First-principles data

When Pt on Ti's site in rutile TiO2 in P42/mnm (charge +2, spin 1, about C1 symmetry, nucleus: Pt with 6 O at 1.91 to 1.97 Å, part of the defect, 1.91 Å from the atom with the most spin) is calculated with PBEsol on HSE06 geometries (remark: transition-metal guests' couplings missed their lab check; much of the isotropic part may be the PAW potential's error; the orbital term is left out, and may be large), the ¹⁹⁵Pt isotropic hyperfine constant is -444 MHz.
We ran HSE06 hybrid DFT on defect complex of C_O and H near the interface of amorphous SiO2 on amorphous InGaZnO4 (distance from interface 1 into the amorphous InGaZnO4: 1.7 Å) (remark: one site in one model; includes a wider rearrangement of the stack; an unsure charge correction; not checked against measurements) and found that its hydrogen binding energy (positive when bound, relative to the free atom) for a charge-conserving reaction at q = +5 is 4.25 eV.
We ran r2SCAN meta-GGA on Sb on Ni's site in Ni2Al3 in P-3m1 (rich limits set by the pure elements or spontaneous vacancies, ignoring other compounds) (remark: not checked against measurements; may not be converged with the cell's size) and found that its dissolution energy of Sb from bulk Sb (Ni-rich) is 3.54 eV and its dissolution energy of Sb from bulk Sb (Al-rich) is 1.94 eV.
When iridium incorporated on the zirconium sublattice (Ir_Zr) in monoclinic ZrO2 (total spin moment of 2 μB in the +1 charge state and 1 μB in the 0 charge state) is calculated with DD-r2SCAN (remark: the spin is unsure; the host also self-traps holes; such values missed their lab check), the luminescence band width at 0 K for capture of a hole by the defect with charge 0 is 0.50 eV.
When silver incorporated on the hafnium sublattice (Ag_Hf) in monoclinic HfO2 in No. 14 (charge +2, spin 1/2, about C1 symmetry, nucleus: Hf with 7 O at 2.01 to 2.28 Å, 2.2 Å from the atom with the most spin, mean of 2 alike) is calculated with HSE06 hybrid DFT (remark: the isotropic part lacks core polarization), the A_iso(¹⁷⁷Hf) is -15.0 MHz and the ¹⁷⁷Hf dipolar HFC A_dip (A∥ = A_iso + 2A_dip) is 0.76 MHz.
We ran harmonic transition-state theory on optB88-vdW//rev-vdW-DF2 on MoF5(ads) → MoF4(ads) + F(ads) on Mo(110) at a Si precoverage of 10.7 nm⁻² (slab cell with a surface area of 1.12 nm²) (remark: the same calculation in rev-vdW-DF2 missed its lab check on clean surfaces' barriers; may be too fast, as any rise to the separated fragments isn't counted) and found that its base-10 logarithm of the reactive sticking coefficient at 300 °C is 0.0.
We ran optB88-vdW//rev-vdW-DF2 on the reaction IrCl(CO)3* → Ir(CO)3* + Cl* on Ir(111) precovered with 5.8 CO per nm² (1.03 nm² cell) (remark: the same calculation in rev-vdW-DF2 missed its lab check on clean surfaces' barriers; the layer rearranges into a higher form than its reference, and a lower one may exist) and found that its activation barrier relative to the adsorbed reactant is 0.17 eV, its ETS relative to the gas-phase reactant is -2.22 eV and its ETS(covered) − ETS(clean), both relative to the gas phase is 0.86 eV.
We ran RPBE ΔSCF on r2SCAN+rVV10 geometries on a C atom (bonded to 2 H and 2 C; one of 2 alike) of intact adsorbed BuPO3H2 on adsorbate-free Ru(0001) (areal coverage of 0.63 per square nanometer) (remark: not checked against measurements) and found that its core-level C 1s binding-energy shift (relative to C bonded to 2 H and 2 C in gaseous BuPO3H2, a mean over 2 such atoms, after adding the adsorbate-free surface's work function) is -1.32 eV.
When a Zn atom (bonded to 4 O and 1 H; to 4 O without the defect; 1.87 Å from the defect) at an O vacancy holding one H (charge +1; as H on metal; the missing O was bonded to 2 Ga and 1 Zn; nearest metals Ga at 1.8 Å, Zn at 1.9 Å, Ga at 2.8 Å, Ga at 3.2 Å and In at 3.5 Å) in amorphous indium gallium zinc oxide with an atomic ratio of In:Ga:Zn = 10:1:1 is calculated with HSE06 on r2SCAN geometries (remark: such values missed their lab check; a learned potential made the glass), the C_Q (e²qQ/h) of ⁶⁷Zn is -16.2 MHz.
When the aqueous cleavage of the Si-O bond of SiF3-OTi(OH)3 (a cluster model of a silicate of Ti) by water (helped by H3PO4) (3 further explicit waters, etchant at 1 mol/L, associative path) is calculated with ωB97M-V/SMD//B3LYP-D4 (remark: this method missed its lab check; includes the metal's uptake of water; the metal may hold too few waters; forms with a further bridge, which can be much lower, were left out), the ΔG of the reactant complex vs. separated reactants (25 °C) is -9.4 kJ mol⁻¹, the relative Gibbs energy of TS1 (Si-O formation, 25 °C, separated reactants taken as zero) is 21.1 kJ mol⁻¹, the free energy of intermediate 1 (adduct) at 25 °C with respect to the separated reactants is 0.1 kJ mol⁻¹, the Gibbs free energy change from the isolated reactants to the second transition state (hydrogen transfer) at 25 °C is 1.9 kJ mol⁻¹, the second-intermediate free energy referenced to the free reactants (adduct, 25 °C) is -12.7 kJ mol⁻¹ and the Gibbs free energy of TS3 (Si-O bond formation) relative to the separated reactants at 25 °C is 17.3 kJ mol⁻¹.
We ran HISS on the carbon self-interstitial neighboring magnesium incorporated on the silicon sublattice (C_i–Mg_Si) in 4H-SiC (k-type Si site, M = 0 μB (q = +2), M = 1 μB (q = +1), metastable structure at q = +1) (remark: the same atoms are lower as another defect; such values missed their lab check) and found that its luminescence band width at 0 K for capture of an electron by the defect with charge +2 is 0.39 eV and its luminescence band width at 0 K for capture of a hole by the defect with charge +1 is 0.43 eV.
When the protonolysis channel of the gas-phase VCl4 + CH3CH(CH3)OH reaction leading to V(CH3CH(CH3)O)Cl3 + HCl is calculated with ωB97X-D3(BJ), the entropy of activation at 298 K and 1 bar (doublet pathway, from separated reactants) is -169.4 J/(mol K) and the ΔZPE‡ (doublet, relative to separated reactants) is -10.1 kJ mol⁻¹.
We ran LDA + Kubo-Greenwood on PBEsol geometries on random substitution of copper by zirconium in Cu in No. 225 (concentration of 12.0 per 100 host sites, no thermal vibrations, isotropic average) and found that its residual resistivity ρ0 is 113 micro-ohm cm and its ratio of residual resistivity ρ0 to defect content is 9.4 μΩ cm per % of sites.
When one Xe atom in GeS2 glass (saddle point at a single cell's diffusion bottleneck, whose center is 2.59 Å from the closest atom of the guest-free glass, closest contact d(Xe–S) = 3.30 Å) is calculated with r2SCAN+rVV10 (remark: a learned potential made the glass; the top is approximate, as no saddle converged), the Bader topological charge of Xe is 0.03 e, the maximum host-atom displacement is 0.87 Å and the host strain energy is 0.57 eV.
We ran rev-vdW-DF2 on r2SCAN+rVV10 geometries on the reaction Si-O + NH3 → Si-NH2 + H-O of one molecule with one Si-O bond in TiSi2O6 glass (mean from a sample of 3 typical bonds) (remark: barely checked against measurements; a learned potential made the glass; probably about 0.2 eV too low, to judge by coupled cluster on molecules; the search is unsure in glasses with a metal; at some sites the attacked bond doesn't fully break; includes the molecule's move from another atom, where it may react more easily) and found that its ΔE‡ relative to the molecule's lowest minimum beside the bond is 2.26 eV.
We ran r2SCAN meta-GGA on an O atom (bonded to 4 Zn; 2.58 Å from the defect) at interstitial H (charge -1; as H on metal; nearest metals Zn at 1.6 Å, Zn at 1.7 Å, Zn at 2.4 Å, Zn at 2.4 Å and Zn at 3.0 Å) in amorphous Ga-Zn-O with Ga:Zn = 1:5 (remark: not checked against measurements; a learned potential made the glass; usually not the lowest form at this charge; without the cell's charged background, about 0.2 eV higher per unit of positive charge; with the core hole its sign may differ) and found that its initial-state O 1s core-level binding energy shift relative to the O average in the defect-free film is -0.10 eV and its initial-state oxygen 1s core-electron binding energy minus that of the same atom without the defect is -0.06 eV.
When one impact of a neutral 50 eV Ar atom on GaN(0001), with three Cl for every four top Ga atoms (incident along the normal, aimed at a point 0.1 Å from the highest atom, which is Cl, on a line that passes 0.13 Å from Cl 2.1 Å above the top and 0.40 Å from Ga at the top, slab at 0 K, depths below the host's highest atom, negative above it) is calculated with r2SCAN molecular dynamics (remark: one trajectory, not a mean), the projectile depth position (t = 42.9 fs) is -3.19 Å, the projectile depth position (t = 62.2 fs) is -3.58 Å, the projectile depth position (t = 82.4 fs) is -4.03 Å, the projectile depth position (t = 103.3 fs) is -4.56 Å and the projectile depth position (t = 124.3 fs) is -5.14 Å.
We ran HSE06 on r2SCAN geometries on a Ga atom (bonded to 4 O; to 5 O without the defect; 2.04 Å from the defect) at an O vacancy (charge 0; the missing O was bonded to 2 In and 2 Ga; nearest metals In at 2.0 Å, Ga at 2.0 Å, Ga at 2.4 Å, In at 2.9 Å and In at 3.4 Å) in amorphous In-Ga-O with In:Ga = 1:1 (remark: such values missed their lab check; a learned potential made the glass) and found that its gallium-71 quadrupolar coupling C_Q is 14.6 MHz.
We ran ωB97M-V//ωB97X-D3(BJ) on the gas-phase dissociation BMe2(CH2Ph)⁺ → BMe(CH2Ph) + CH3⁺ (remark: not checked against measurements) and found that its dissociation energy at 0 K is 6.03 eV.
When γ-InSe (R3m) with 3.12 at.% of the Se sublattice occupied by Cl (5.3×10^20 cm^-3) (bulk layered solid, neutral supercell doping, In-bonded site (3 neighbors) in the +z half of its layer, frozen undoped r2SCAN+rVV10 lattice, scalar-relativistic (no SOC)) is calculated with LAK on r2SCAN+rVV10 geometries (remark: not checked against measurements; the sampled k-points may miss some valleys), the Fermi level relative to the conduction band minimum of the undoped host at the same electron concentration with a jellium background is 0.650 eV.
We ran r2SCAN meta-GGA on a Zn atom (bonded to 4 O; 3.37 Å from the defect) at an O vacancy with one H 2.5 Å away (charge -1; as H on metal; the missing O was bonded to 3 In and 1 Zn; the metals nearest to the vacant site are In at 1.6 Å, In at 1.8 Å, Zn at 2.7 Å, In at 2.7 Å and In at 3.3 Å) in amorphous In-Ga-Zn oxide (In:Ga:Zn = 5:1:3) (remark: such values missed their lab check; a learned potential made the glass; metals trap two of the electrons, and in HSE06 such forms are almost never as stable as charge +1) and found that its C_Q (e²qQ/h) of ⁶⁷Zn is -6.5 MHz and its quadrupolar asymmetry is 0.68.
We ran rev-vdW-DF2 on HI(ads) → H(ads) + I(ads) on Al/Rh-terminated RhAl(110) with a preadsorbed I coverage of 4.9 nm⁻² (slab cell with a surface area of 1.01 nm²) (remark: this method missed its lab check on clean surfaces' barriers; a lower path, on which other bonds change too, may exist) and found that its reverse activation barrier from the separately adsorbed products is 1.45 eV and its ETS relative to the gas-phase reactant is 0.05 eV.
When the etch step (*N)2(*NH)SiF + CHF3(g) → (*N)2SiF2 + *NH(CHF2) (CHF3 breaking the Si-N back bond (to *NH)) on Si3N4 (amorphous, surface F: 4.3 nm⁻², surface NH: 4.3 nm⁻²) (Si site with initial bond lengths Si-F 1.59 Å and Si-N 1.69, 1.80, 1.84 Å, breaking the 1.69 Å bond, 1.16 nm² cell) is calculated with r2SCAN+rVV10 (remark: one patch of a glass that a learned potential made; one site of one small amorphous model; the surface is metastable, as it has a lower form), the highest occupied level of the slab relative to the vacuum level before reaction is -6.24 eV and the pre-reaction lowest unoccupied energy level of the slab with respect to vacuum is -2.20 eV.
We ran HSE06 hybrid DFT on an yttrium vacancy (V_Y) in bixbyite Y2O3 (at the Y site with 6 O neighbors (average distance 2.28 Å), spin moment 1 μB in the -2 charge state and 0 μB in the -3 charge state) (remark: one charge is never the lowest (negative U)) and found that its (3−/2−) CTL above the VBM is 1.58 eV and its (3−/2−) CTL below the CBM is 4.08 eV.